DFT results

formula & space group & functional & remark & CBM effective mass [mₑ] \\
\hline
orthorhombic SrCa3Ti4O12 & Amm2, No. 38 & r2SCAN & doubtful & 0.76 \\